{"formula": "amorphous MoO3 surface bearing 4.1 OH groups per square nanometer, a model of the native oxide on Mo metal", "case": "reaction O-H* + Ru(dmpd)2 → O-Ru(dmpd)* + Hdmpd (Ru(dmpd)2 = bis(2,4-dimethylpentadienyl)ruthenium), 1.46 nm² surface unit cell", "xc": "r2SCAN+rVV10", "remark": "this method missed its lab check on barriers; a structure isn't fully relaxed; from a constrained structure, not a true saddle; includes a surface proton's move; its electronic state is in doubt; one patch of a glass that a learned potential made", "activation barrier (from the adsorbed state) [eV]": 1.60}
{"formula": "zincite (zinc monoxide)", "case": "tantalum substituting for zinc, +3 charge state, excluding phonon scattering by free carriers, isotropic average", "xc": "HSE06 (partly with r2SCAN force constants) + T-matrix and Boltzmann transport", "remark": "the same calculation in r2SCAN missed its lab check on dopants that give free carriers; the defect's scattering is probably a little low", "threshold defect concentration (lowering the lattice thermal conductivity at 300 K by 10%) [cm⁻³]": 3.7e+18, "threshold defect concentration (lowering the lattice thermal conductivity at 300 K by 50%) [cm⁻³]": 6.2e+19}